First-principles data

calcium pyroantimonate (Ca₂Sb₂O₇) (Imma, orthorhombic), Se_O defect (2-fold site), 1 in 28 / HSE / lattice parameter a: 7.512 Å / unit-cell parameter b: 10.28 Å / unit cell dimension c: 7.476 Å / ⟨d⟩ from the doped site to its 2 NNs: 2.437 Å / ΔV/V (per-atom volumes): 3.413 %
HfPdTe₄ (P3̄m1, trigonal), Cl_Te defect (next to 3 Pd), 1 in 16 / HSE / N(E) within ~0.4 eV of E_F: 0.257 states/eV per atom
Ga₆AlAs₄Sb₃ (P1, triclinic), neutral As_Sb defect (site 3 of 3), 28-atom cell, from the pure elements / r2SCAN+rVV10 / ΔE_f: -0.45 eV
(001) antiferroelectric potassium cyanide surface, 15.8 Å film / r²SCAN / surface energy γ: 0.32 J/m2
Au7Zn2Ga2 (Imm2), (010) surface, 12.4 Å film / MACE-MPA-0 (machine-learned potential) / surface energy γ: 0.48 J/m2
La₂AgCu, (110) film, about 8 Å thick, with Au for the outermost Ag / GGA-PBEsol (remark: doubtful) / N(E) within ~0.2 eV of E_F: 1.099 states/eV per atom
(100) Cu₇GaSi₂ surface (I4/mmm, tetragonal), 4.0 Å film / MACE-MPA-0 (machine-learned potential) (remark: doubtful: the cells may differ in a second way, such as a distortion that only some of them made, so their differences needn't come from the stated change) / surface energy γ: 0.92 J/m2
(001) Ti₂Sn surface (Cmcm, orthorhombic), 8.9 Å film / r²SCAN / N(E) within ~0.2 eV of E_F: 1.338 states/eV per atom
BaPdO₃ (C2/m, monoclinic) / HSE / cell volume per atom: 14.9 Å3/atom
CaPd₃Au₂ (P6/mmm, hexagonal), Pt_Pd defect, 16.7% Pt / r²SCAN / lattice parameter a: 5.393 Å / unit cell dimension c: 4.515 Å / ⟨d⟩ from the doped site to its 8 NNs: 2.722 Å / ΔV/V (per-atom volumes): 0.076 %
vanadium disilicide (VSi₂) (I4/mmm, tetragonal) / r²SCAN / lattice parameter a: 3.120 Å / unit cell dimension c: 7.739 Å
SrAgCuGe2 (F222) / GGA-PBEsol / cell volume per atom: 19.5 Å3/atom
platinum disulphide (PtS₂), neutral V_S defect in a sheet, 36-atom cell / vdW-DF-C09 (remark: doubtful) / EA: 4.96 eV
Zr₃TiVN₅ (Imm2, orthorhombic) / HSE (remark: not the ground state) / N(E) within ~0.2 eV of E_F: 0.231 states/eV per atom / spin polarization around the Fermi energy: -6.69 % / largest on-site spin moment: 2.141 μB
(101̄1) Ag₃Cu₂ surface (R3̄m, rhombohedral), 12.0 Å film / HSE / work function Φ: 4.07 eV
(110) MgScNi surface (P4/mmm, tetragonal), 4.5 Å film / LDA / work function Φ: 3.64 eV